At the EAM (force field) level, Ag2AuCu2 [Cm] (remark: doubtful: it relaxed to a cell whose proportions differ from the given one's by over 8%) shows a mean atomic volume of 15.2 Å3/atom.

According to mBEEF, ZrPtPd2 [P4/mmm] has a mean atomic volume of 15.7 Å3/atom.

According to r2SCAN-L, Ir4Ga3Al [P4/mmm] has a mean atomic volume of 14.0 Å3/atom.

At the HSE12s level, NbMoIr2Al4 [P-4m2] shows a mean atomic volume of 15.1 Å3/atom.

According to PBEsol, Ba4Pd3PtTe4 [C2] has a mean atomic volume of 28.3 Å3/atom.

According to r2SCAN, Sr2Co3O5 [Immm] (remark: doubtful: the cell isn't fully relaxed) has a mean atomic volume of 12.4 Å3/atom.

At the LDA level, Zr3TiO8 [P-43m] shows a mean atomic volume of 10.5 Å3/atom.

According to r2SCAN+SOC, PbBe7S5Se3 [P3m1] has a mean atomic volume of 17.2 Å3/atom.

According to LDA, Mg3Ti2Ru [P4/mmm] has a mean atomic volume of 17.7 Å3/atom.

At the PBEsol level, BaYF5 [P4/mmm] ((001) biaxial strain, ε = -0.75%) shows a mean atomic volume of 13.7 Å3/atom.

At the PBEsol level, Zn5InGe [P4/mmm] shows a mean atomic volume of 17.3 Å3/atom.

According to r2SCAN, ZrTi4MoN6 [P3m1] has a mean atomic volume of 10.0 Å3/atom.

According to LDA, CsK2Na2H5 [C2/m] has a mean atomic volume of 18.6 Å3/atom.

According to PBEsol, V3Mo5 [P4/mmm] ((001) biaxial strain, ε = -0.5%) has a mean atomic volume of 14.3 Å3/atom.

At the PBEsol level, MnCu2SiS4 [Pmn21] shows a mean atomic volume of 17.8 Å3/atom.

According to PBEsol, Cu3Si2 [C2/m] has a mean atomic volume of 12.3 Å3/atom.